Computed values

According to r2SCAN+rVV10, BaScSe2 in R-3m has a perceptual lightness L* of 35, an a* (CIELAB colour) of 0.00, a b* of -19 and a C* value in CIELAB color space of 19.